Computed values

* NaCu3Zr2O6 (sodium copper zirconium oxide) (C2/m, no. 12): HSE calculated band gap 3.6 eV
* Al4 Cu5 Li1 Mg3 Se16 Zn4 (P1, no. 1): DD-r2SCANH with spin-orbit coupling calculated band gap 2.4 eV
* F7 K3 Si1 (P4/mbm, no. 127): HSE calculated band gap 8.4 eV
* arsenolite (As4O6) (Fd-3m): HSE calculated band gap 5.4 eV; vs experiment: band gap = 4.0 eV (senarmontite type)
* Ho21Ga40Sb2 (holmium gallium antimonide) (P-1, no. 2): HSE (remark: 4f levels left out) calculated band gap 0.0 eV
* Y11Bi4InS24 (yttrium bismuth indium sulfide) (P-1, no. 2): HSE calculated band gap 2.6 eV
* Ba3Ag2O5 (Pbca): HSE calculated band gap 1.9 eV
* Ca5Sn2As6 (calcium tin arsenide) (Pbam, no. 55): HSE calculated band gap 0.8 eV
* Al6 As11 In6 Sb1 (P1, no. 1): HSE calculated band gap 1.5 eV
* Ac2 Al2 Ba1 O9 Ti1 (P3m1, no. 156): DD-r2SCANH with spin-orbit coupling calculated band gap 5.2 eV
* WAlSi (tungsten aluminum silicide) (P4/nmm, no. 129): r²SCAN calculated band gap 0.0 eV
* CuSi2P3 (Cc): DD-r2SCANH with spin-orbit coupling calculated band gap 0.9 eV
* CsPaS3 (cesium protactinium sulfide) (Pm-3m, no. 221): HSE calculated band gap 2.1 eV
* pyrochlore Lu2Sn2O7: HSE calculated band gap 4.4 eV
* ZrO2 (zirconium oxide) (Pbca, no. 61): r²SCAN calculated band gap 4.1 eV; vs experiment: ZrO2 (phase not stated): band gap = 5.8 eV (indirect)
* Nb4W2AuHg (Pmma): r²SCAN calculated band gap 0.0 eV